First-principles data

DFT (r2SCAN) gives orthorhombic platinum iridium oxide (PtIr2O6) (space group Pnma) (remark: the magnetic order is undecided) a maximum local moment m_max of 0.17 μB, a magnetisation μ0M of 0.00 T, an absolute value of the spin polarization at EF of 0.00 % and an E(lowest non-FM order) − E(FM) of -2 meV per magnetic atom. r²SCAN+rVV10 predicts that tetragonal Ag2Mn4GeTe3 (space group P-4m2) has a magnetic moment of 0.00 μB per atom. HSEsol gives orthorhombic perovskite barium zirconium sulfide a ΔHf of -2.08 eV per atom. r²SCAN+U gives triclinic Ni3InIO8 (space group P-1) a D_calc of 5.54 g cm⁻³ and an E_compound − E_competing phases of 295 meV/atom. DFT (r2SCAN) gives a (011) slab of orthorhombic lithium cadmium tin germanide (Li2CdSnGe) (space group Imma) an electron work function of 3.55 eV. r²SCAN+U predicts that monoclinic strontium nickel oxide (Sr4NiO5) (space group C2/m) (spin-restricted) has a ΔHf of -2.64 eV per atom. hybrid DFT (HSE06) predicts that KCaGd2Y3O5Cl6 (space group Cm) has a ΔHf of -2.93 eV per atom. optB86b-vdW predicts that tetragonal tellurium dioxide (space group I-42d) has a magnetic moment of 0.00 μB per atom. DFT (r2SCAN) gives a (103) slab of triclinic niobium vanadium oxide (Nb2V5O10) (space group P-1) an E_surf of 1.20 J m-2. r²SCAN+rVV10 predicts that rhombohedral bismuth zirconium tin sulfide (Bi2ZrSnS6) (space group R-3m) has an average volume per atom of 23.6 Å^3/atom. r²SCAN+U predicts that hexagonal iron oxide (Fe11O16) (space group P63mc) has a ΔHf of -1.66 eV per atom. DFT (r2SCAN) predicts that the (10-10) surface of Sr3Ca3Al4Te2O18 (space group P321) has an ionisation energy of 6.31 eV.